Calculated properties

TiN in Fm-3m, free-standing 0.63 nm diameter [111] nanowire, 24 atoms per repeat, as Ti12N12 by DFT-r2SCAN (remark: magnetic here, unlike the bulk, perhaps spuriously; another spin state competes) → lowest atomic magnetic moment (negative if opposed to the largest) -0.30 μB, net sum of the atomic magnetic moments (per 24-atom cell) 0.52 μB